Simulation summary

When SnGdI8O23F (space group P1) is calculated with r2SCAN+rVV10, the shear modulus is 15 GPa and the elastic modulus (E) is 40 GPa.